Calculations on LaThTe6 [No. 38] with DFT (r2SCAN) yield a calculated density of 7.16 g/cm^3, a decomposition energy (negative if stable) of 15 meV/atom, an atomization energy per atom of 4.12 eV per atom and a total DOS at the Fermi energy of 0.21 per eV per atom.